First-principles data

Ba4Ir4Ga2SiGe in I4mm; GGA-PBEsol; ΔHf: -0.57 eV atom⁻¹
NbPt in P4/nmm, No. 129, lattice fixed to that of NbCu; r²SCAN (remark: doubtful); Fermi velocity averaged over the Fermi surface: 4.993 10⁵ m/s
Al2CuAgO4 in P-6m2; EV93; mean high-frequency relative permittivity: 5.475; directionally averaged long-wavelength refractive index: 2.340; double refraction (ne − no): -0.189
C₇H₇FN₂S in P1̄, No. 2, at a pressure of 2 GPa; LDA; orientationally averaged effective hole mass (harmonic average): 3.321 m_0